First-principles data

| Crystal | Space group | Method | Result |
|---|---|---|---|
| film of Fm-3m Yb(111) on P6_3/mmc Ti(0001) | - | r2SCAN+rVV10 | work of interfacial separation 2.39 J/m²; shortest interatomic distance across the interface 2.91 Å; contact potential difference V_CPD -1.93 eV |
| film of Fm-3m NaBr(110) on F-43m InP(110), fit 2 | - | r2SCAN+rVV10 | work of interfacial separation 0.693 J/m²; shortest interatomic distance across the interface 2.84 Å; interface dipole Δ -0.891 eV |
| potassium yttrium carbonate (KY(CO3)2) | C2/c, #15 | r²SCAN | volume per atom 13.0 Å³/atom |
| Pnnm RuP2(010)/P4_2/mnm TiO2(110) | - | r2SCAN+rVV10 with HSE06 band edges | valence band discontinuity ΔE_v (positive if higher in the film) 2.06 eV; conduction band discontinuity ΔE_c (positive if higher in the film) -0.265 eV |